harmonic transition-state theory on optB88-vdW//rev-vdW-DF2 predicts that *(CH3)3CNH2 → *CH3C(CH2)(CH3)NH2 + *H on C6H6*-precovered Mo(110), 1.7 C6H6* nm⁻² (cell cross-section 1.75 nm^2) (remark: the same calculation in rev-vdW-DF2 missed its lab check on clean surfaces' barriers; any barrier to entering the layer is left out; may be too fast, as any rise to the separated fragments isn't counted) has a log10(reaction probability per collision from the gas) at 300 °C, site blocking by the layer ignored of 0.0.
TASK on r²SCAN geometries gives Si-doped InN (P63mc, 6.25% of In sites substituted, 2.0×10²¹ cm⁻³) (without spin-orbit coupling, periodic arrangement of neutral dopant atoms, undoped bulk r2SCAN cell dimensions) (remark: not checked against measurements) a doped-to-undoped band velocity ratio at the Fermi surface, corrected for supercell band folding of 0.92, a spectral weight of the unfolded band at the Fermi surface of 81 %, a relative Si weight in the band's Fermi-surface states of 2.7 % and a percentage contribution of the replaced atom to the undoped band at the Fermi level of 2.4 %.
r2SCAN predicts that an O atom (of a hydroxyl; neighbours Ga at 1.90 Å (which has 4 O), Zn at 2.04 Å (4 O), Zn at 2.26 Å (5 O); H at 1.011 Å; 1.01 Å from the defect) at interstitial H (charge +1; as a hydroxyl; nearest metals Zn at 2.3 Å, Zn at 2.5 Å, Ga at 2.6 Å, Zn at 2.8 Å and Zn at 2.9 Å) in non-crystalline Ga-Zn oxide of metal composition Ga:Zn = 1:2 (remark: such values missed their lab check; a learned potential made the glass) has an oxygen-17 quadrupolar coupling C_Q of -4.13 MHz and an electric field gradient asymmetry parameter of 0.42.
r²SCAN+rVV10 gives the reaction AsH* → As* + H* (decomposition of an adsorbed fragment; the group's H moves to a surface Si atom that is two bonds from its site) bridging the two atoms of one dimer (Si and Si) on otherwise uncovered silicon (001) surface with 2×1 periodicity (periodic surface cell, 2.36 nm²) a minimum possible magnitude of the imaginary frequency at the saddle point of 661 cm⁻¹.
r2SCAN gives cleavage along the (101) plane of SiTi (space group #62) (FeB-type (b shortest, a longest axis)) (remark: this method missed its lab check; r2SCAN probably overstates the clean faces' magnetism; leaves out plastic flow and lattice trapping) a Griffith K_Ic for the least tough crack-front direction of 1.09 MPa m^0.5 and an ideally brittle (Griffith) mode I toughness, maximised over crack front orientation of 1.12 MPa m^0.5.
r²SCAN+rVV10 gives a single Ta adatom on a MoTe2 monolayer (remark: the program warned about an electronic state) a shortest interatomic distance to Te at the top of the lowest hopping barrier of 2.67 Å, a saddle-point height over the outermost atom of the clean surface, lowest-energy hopping path of 1.85 Å, a Bader charge at the transition state of the lowest-barrier hop of 0.53 e and an absolute Hirshfeld spin moment of the adatom at the saddle point of the easiest hop of 3.30 μB.
HSE06 gives interstitial H near the interface of Si4O5N2 on Si(001) (0.0 Å into the amorphous Si4O5N2 from interface 1, bonded to 1 Si at charge +1, bonded to 1 Si at charge -1) (remark: one site in one model; includes a wider rearrangement of the stack; its rebonding leaves an atom further out short of a bond; this method missed its lab check; includes rebonding) a charge transition level above the Si VBM for 0 → +1, at the fixed geometry of the initial charge state of -0.03 eV, a lattice relaxation energy following the vertical 0 → +1 transition of 0.46 eV and a total mass-weighted displacement, +1/0 of 4.8 amu^½ Å.
r²SCAN+rVV10 gives the band of the Ru-O stretch of O bonded to C and Ru (2 modes per cell) at the reacting site after the step Cu(acac)2 → Cu(acac)* + acac* on bare ruthenium (0001) substrate (supercell cross-section 1.0 nm²) (remark: such values missed their lab check in r2SCAN+rVV10; the product may have lower forms) a harmonic wavenumber of the lowest mode in the band of 328 cm⁻¹ and a ν̃_harm of the band's highest-wavenumber component of 342 cm⁻¹.
RPBE at r²SCAN's lattice predicts that Mg on In's site next to Si on In's site in zinc-blende InP (space group F-43m) (charge 0, Cs symmetry) (remark: further local modes may be missing) has an average Si–P bond length (4 bonds of the defect Si, 64-site supercell, single k-point) of 2.307 Å and an average Mg–P bond length (4 bonds of the defect Mg, 64-site supercell, single k-point) of 2.526 Å.
LAK on r²SCAN geometries predicts that an O atom (bonded to 1 Ga and 4 Zn; 3.01 Å from the defect) at an O vacancy (charge 0; the missing O was bonded to 1 In, 1 Ga and 2 Zn; nearest metals Zn at 1.6 Å, Zn at 1.6 Å, In at 2.0 Å, Ga at 2.3 Å and Zn at 3.3 Å) in amorphous oxide with a metal composition of In:Ga:Zn = 2:1:3 (remark: such values missed their lab check; a learned potential made the glass) has an oxygen-17 quadrupolar coupling C_Q of 1.17 MHz.
r²SCAN+rVV10 predicts that the reaction In-O + NH3 → In-NH2 + H-O of one molecule with one In-O bond in In2O3 glass (one typical reaction site, bond length 2.15 Å, first shell of the attacked In: 5 O, of the leaving O: 4 In at 99°, 102° and 107° to the bond) (remark: barely checked against measurements; a learned potential made the glass; other bonds change too; probably about 0.2 eV too low, to judge by coupled cluster on molecules; the search is unsure in glasses with a metal; the attacked bond doesn't fully break) has a ΔE‡ (relative to the separated gas molecule and glass) of 2.41 eV.
r²SCAN+rVV10 predicts that the reaction F* + H* → HF(g) (recombinative desorption) at facing atoms of two dimer rows (Ge-F and Sn-H) on H/Ge(001)-(2×1), H-covered everywhere but the reaction site (periodic surface cell, 2.56 nm²) (remark: not checked against measurements; a state with two lone dangling bonds may have a lower, spin-polarized form) has an overall reaction energy, products separated of 1.74 eV, a reaction energy to the adsorbed products, before desorption of 1.44 eV and a desorption energy of the gaseous product of 0.31 eV.
r2SCAN gives a Ga atom (bonded to 4 O; 3.58 Å from the defect) at interstitial H (charge +1; as a hydroxyl; nearest metals Ga at 2.4 Å, Ga at 2.6 Å, Ga at 2.8 Å, In at 3.1 Å and Zn at 3.1 Å) in amorphous oxide with a metal composition of In:Ga:Zn = 2:1:1 (remark: such values missed their lab check; a learned potential made the glass; the sign means little, as η is near 1) a nuclear quadrupole coupling constant C_Q of ⁷¹Ga of -17.8 MHz and an electric field gradient asymmetry parameter of 0.93.
transition-state theory on PBEsol with r²SCAN+rVV10's prefactor gives an isolated Ni adatom on monolayer WSe2 under 3% biaxial tensile strain (remark: the same calculation in r2SCAN+rVV10 missed its lab check on barriers; the adatom is metastable, as it's lower once it enters or rearranges the surface) a hop frequency per pathway in the easiest direction at 25 °C of 0.00028 s⁻¹, a hop frequency per pathway in the easiest direction at 100 °C of 0.52 s⁻¹, a hop frequency per pathway in the easiest direction at 250 °C of 2800 s⁻¹ and a hop frequency per pathway in the easiest direction at 400 °C of 320000 s⁻¹.
HSE06 predicts that a hafnium substitutional on aluminum next to hydrogen in an interstitial position in rhombohedral AlLaO3 (minimum-energy configuration at every charge state) (remark: rough, as the host's stress is far from linear; the supercell may bias an open shell's anisotropy; it may have changed its form; not checked against measurements) has a (+1/0) charge transition level above the VBM at -2% biaxial strain in the (001) plane of 2.046 eV and a CTL (+1/0) from the valence band edge at +1% strain, [100] uniaxial loading, most favourable orientation of 1.838 eV.
rev-vdW-DF2 predicts that Sc-terminated ScSi(010) with one Si atom 2.1 Å below the surface replaced by Pd (unit-cell axes c < a < b) has a signed vertical distance of Pd above the clean slab's top atoms of -1.98 Å, an off-site relaxation distance of palladium of 0.10 Å, a Pd–Si nearest-neighbour distance of 2.49 Å, a Pd–Sc nearest-neighbour distance of 2.77 Å, a Bader charge of the palladium atom of -1.77 e and a largest shift in a host atom's position of 0.07 Å.
HSE06 predicts that a lanthanum substitutional on hafnium next to hydrogen in an interstitial position in hafnon (HfO4Si) (charge -1, spin 1/2, about C1 symmetry, nucleus: O with 1 Si at 1.64 Å and 2 Hf at 2.12 to 2.27 Å, 2.09 Å from the atom with the most spin) (remark: this charge is never the stable one) has a p-orbital spin population in the atom's PAW sphere of 0.049 electrons.
LAK ΔSCF on r²SCAN geometries gives a Zn atom (with a share of the trapped electrons; neighbours O at 1.96, 2.01 and 2.13 Å; nearest metal Zn at 2.41 Å; 2.05 Å from the defect) at an O vacancy with one H 2.2 Å away (charge -1; as H on metal; the missing O was bonded to 1 Ga and 3 Zn; the metals nearest to the vacant site are Zn at 1.5 Å, Zn at 1.9 Å, Zn at 2.1 Å, Ga at 2.3 Å and Ga at 3.4 Å) in amorphous Ga-Zn oxide (Ga:Zn = 1:1) (remark: not checked against measurements; a learned potential made the glass; the structure isn't a minimum in HSE06; metals trap two of the electrons; without the cell's charged background, about 0.2 eV higher per unit of positive charge) a XPS chemical shift ΔEb of the Zn 2p level relative to its mean in the defect-free film of -0.19 eV.
HSE06 on r²SCAN geometries predicts that a Ga atom (neighbours O at 1.82, 1.84, 1.85 and 1.91 Å; nearest metal Ga at 2.89 Å; 3.97 Å from the defect) at an O vacancy holding one H (charge 0; as H on metal; the missing O was bonded to 3 Ga; nearest metals Ga at 1.8 Å, Ga at 2.3 Å, Ga at 2.8 Å, Ga at 3.1 Å and Ga at 3.6 Å) in Ga2O3 in the amorphous phase (remark: a learned potential made the glass; this form is never the stable one in HSE06) has a s-like net spin within the atom's PAW radius of 0.012 electrons, a p-orbital spin population in the atom's PAW sphere of 0.012 electrons and a l = 2 spin population in the atom's PAW augmentation sphere of 0.001 electrons.
r²SCAN with HSE06 band edges predicts that carbon in an interstitial position in ordered Mg0.5Zn0.5O (space group #26) (ordered alloy) (remark: a lower state may be missing; a charge may not be stable; a further charge may be stable) has a max. stable charge state q of 4 e.
rev-vdW-DF2 gives an ordered monolayer of the thiol C12H10S (R-SH → RS* + H*, R = biphenyl-4-yl, H* on a surface anion) on adsorbate-free rutile-type SnO2(110) (Γ = 4.66 molecules nm⁻², 2/cell) (remark: sensitive to the slab's thickness) an avg. no. of bonds to substrate of 1 per molecule and an average length of the bonds between the molecule's sulfur and surface tin of 2.59 Å.
RPBE on rescaled r²SCAN geometries (VASP) predicts that Ru substituting for Sc at the (111) coherent twin boundary in Al3Sc (space group #221) (mirror-type twin boundary) (remark: not checked against measurements; the reference site may not be converged; a lower structure may be missing) has a segregation energy at the site closest to the fault plane (negative = bound) of -0.033 eV and a segregation energy at the lowest-energy site near the fault (negative = bound) of -0.231 eV.
HSE06 + transition-state theory with r²SCAN prefactors predicts that V_O defect in amorphous In-Zn oxide, In/Zn = 1/2 (remark: a learned potential made the glass; not checked against measurements) has a SD over samples of the activation energy for defect diffusion (charge +2, 100–400 °C) of 0.15 eV.
transition-state theory on r²SCAN+rVV10 gives the reaction SnH3* + H* → SnH2* + H2(g) (elimination from an adsorbed fragment; the group's H leaves with the other site's H) at two bonded surface atoms (Ge-SnH3 and Ge-H) on Si(110) slab with the remaining surface sites capped by H atoms (slab area 1.25 nm² per cell) (remark: not checked against measurements) a lg(k/s⁻¹) for passage through the transition state at 400 °C of 1.7, a lg(k/s⁻¹) for passage through the transition state at 600 °C of 4.3, a lg(k/s⁻¹) for passage through the transition state at 800 °C of 6.0 and a lg(k/s⁻¹) for passage through the transition state at 1000 °C of 7.1.
HSE06 + one-dimensional multiphonon theory predicts that vanadium (V, which isn't a vacancy) on Zr's site in monoclinic ZrO2 (space group P21/c) (net spin 1 μB at charge +2 and 0 μB at charge +1) (remark: the same atoms are lower as another defect; the host also self-traps holes; such values missed their lab check badly, and real capture can be far faster) has a σp (direct multiphonon, 300 K, q = +1) of 3.8e-19 cm², a σp (direct multiphonon, 150 K, q = +1) of 1.9e-20 cm², a σp (direct multiphonon, 450 K, q = +1) of 1.7e-18 cm², a hole trapping coefficient at room temperature via direct multiphonon emission, trap charge state +1 prior to capture of 2.4e-12 cm³/s and an activation energy of the hole capture cross section near 300 K for charge state +1 of 0.11 eV.
r²SCAN+rVV10 with HSE06 band edges predicts that a vanadium substitutional on zinc in cubic TeZn (remark: this method missed its lab check on levels) has a zero-phonon line for electron capture in charge state +1 of 1.51 eV, a lattice relaxation energy for electron capture by the +1 charge state of 0.22 eV, a mean phonon energy of the q → q − 1 electron-capture transition with q = +1 of 17 meV, a Huang–Rhys factor (lower bound) for electron capture in the +1 charge state of 13.0, a classical electron capture barrier for charge state +1 of 1.86 eV and an emission linewidth at room temperature for electron capture by the +1 charge state of 0.26 eV.
HSE06 gives nickel in an interstitial position in m-HfO2 (total magnetization (μB): 0 for q = 0, 1 for q = -1) (remark: one charge is never the lowest (negative U); the host also self-traps holes; such values missed their lab check) a FWHM at 0 K of the luminescence from hole capture by a centre of charge -1 of 0.55 eV.
DD-r²SCAN gives a silicon-on-carbon antisite next to a vanadium substitutional on silicon in 4H-CSi (space group #186) (minimum-energy configuration at every charge state) (remark: not checked against measurements) an algebraically smallest eigenvalue of Pij, the elastic dipole tensor, in the 0 charge state (positive if the crystal expands) of 14.0 eV, a median of the three elastic dipole tensor eigenvalues for the defect with charge 0 (positive when the crystal tends to expand) of 29.8 eV and a maximum eigenvalue of the elastic dipole tensor Pij for q = 0 (positive = expansive) of 30.1 eV.
r2SCAN gives In2O3 (Ia-3) with Te on 3.12% of the In sites (9.5×10²⁰ cm⁻³) (periodic array of neutral dopants, site beside 6 O, at the undoped r2SCAN lattice, site symmetry 3, no spin-orbit coupling) (remark: the same calculation in HSE06 missed its lab check; another form is close in energy, and other methods may prefer it) a computed shift in band-gap energy when the undoped host is given as many electrons, balanced by a uniform positive background charge of -0.020 eV, an optical gap widening in a charged cell of the undoped host with as many extra electrons and a uniform positive background of 1.206 eV, an electron effective mass from the plasma frequency (undoped host in jellium, same n) of 0.388 m_e and a bare free-carrier plasmon energy of the impurity-free host with the same number of added electrons in jellium of 1.84 eV.
r²SCAN on HSE06 geometries gives a magnesium substitutional on boron next to a nitrogen-on-boron antisite in h-BN (space group #194) (at the measured lattice, charge 0, spin 1/2, about C1 symmetry, nucleus: N with 1 N at 1.39 Å and 2 B at 1.45 to 1.47 Å, 1.39 Å from the atom with the most spin) (remark: in a test radical the isotropic part was over 25% off the all-electron value) an a_iso(¹⁴N) of 4.57 MHz and a ¹⁴N anisotropic hyperfine constant b (A∥ = a + 2b) of 4.19 MHz.
r²SCAN+rVV10 gives a 4-atom Sn cluster on bare CoSi2(111), ending in a Si-Co-Si trilayer (lowest-energy flat-lying configuration) a closest Sn···Sn contact within the cluster of 3.05 Å, a nearest-neighbor distance to a surface Co atom of 2.69 Å, a net Bader charge of the cluster of 1.24 e, a cluster net spin magnetic moment from Hirshfeld analysis of 0.0 μB and an E_adh (vs. isolated cluster at its as-adsorbed geometry, positive if bound) of 9.51 eV.
DD-RSH-CAM predicts that a palladium substitutional on titanium in O6Pb2TiZr (space group #160) (remark: this charge state isn't settled) has a closest palladium–oxygen distance, charge state +2 of 1.95 Å and an off-center distance of the Pd dopant, charge state +2 of 0.19 Å.